gas-phase dissociative electron attachment e⁻ + SrCp → Sr + Cp⁻ by CCSD(T)//ωB97X-D3(BJ) (remark: not checked against measurements) => 0 K thermochemical limit for the reaction 1.16 eV
monoclinic hafnium(IV) oxide (space group P2_1/c), Au dopant on a Hf site by r2SCAN with HSE06 band edges (remark: spin-orbit coupling matters here, and is left out; less sure for a partly filled d or f shell; the host's gap may be too narrow) => E(-/+) - E_VBM 1.45 eV, E_CBM - E(-/+) 4.23 eV
hydroxyl-terminated α-Al2O3(0001) at a bridging OH coverage of 15.3 nm⁻², O atom (bonded to C and Al; accepting 2 H bonds from O) of intact adsorbed AlMe2(OiPr), adsorbed at a surface density of 0.73 × 10¹⁴ per cm² by PBEsol ΔSCF on r2SCAN+rVV10 geometries (remark: not checked against measurements) => O 1s core-level shift with respect to O bound to C and Al in gaseous dimethylaluminum isopropoxide -1.51 eV
freestanding anatase-phase (I41/amd) TiO2 nanosheet with (100) faces and 8 cation layers, 2×1 slab, coverage of 2 H2O per 72 Å² on each face by LDA on r2SCAN+rVV10 geometries (remark: the same calculation in r2SCAN+rVV10 missed its lab check) => surface formation energy (mean of both faces, relative to the crystal and free H2O at 0 K) 0.41 J/m2, E_ads per H2O on the clean slab (negative if exothermic) -1.103 eV